Simulation summary

- Ir<sub>3</sub>Se<sub>2</sub>Te<sub>4</sub> in C2/m, #12: r2SCAN density of states within about 0.2 eV of the Fermi level 0.175 states/eV per atom